First-principles data

Formula, Space group, System, Method, Remark, Result
EuPt4Ag, F-43m, -, PBEsol+U, not the ground state, spin polarisation near the Fermi level 12.77 %; maximum local spin moment 6.643 μ_B
tetragonal Ba2FeO5, "I4mm, no. 107", ferromagnetic alignment, SCAN+rVV10, -, spin polarisation near the Fermi level 47.87 %; maximum local spin moment 1.927 μ_B
tetragonal Ta5Mn4Co, "P4/mmm, no. 123", -, DFT-r2SCAN, -, spin polarisation near the Fermi level 30.93 %; GH 119.6 GPa; polycrystalline Young's modulus (Hill) 308.9 GPa; single-crystal elastic constant C11 460.8 GPa; single-crystal elastic constant C12 135.8 GPa; single-crystal elastic constant C13 144.2 GPa
rhombohedral HfTi2Cr2N5, "R-3m, no. 166", -, DFT-r2SCAN, not the ground state; doubtful, spin polarisation near the Fermi level -22.03 %